scalar-relativistic r2SCAN gives an isolated neutral Xe–Pt atom pair (lowest electronic state found, positive if the Pt end is positive) a dipole moment with the atoms 0.9 Å apart of -0.51 D, a dipole moment with the atoms 1 Å apart of -1.61 D, a dipole moment with the atoms 1.1 Å apart of -1.36 D, a dipole moment with the atoms 1.2 Å apart of -0.36 D, a dipole moment with the atoms 1.3 Å apart of 0.40 D and a dipole moment with the atoms 1.4 Å apart of 0.82 D.
ωB97M-V without VV10//ωB97X-D3(BJ) predicts that gaseous GeCl3I (name: trichloroiodogermane) has a μ of 1.03 D.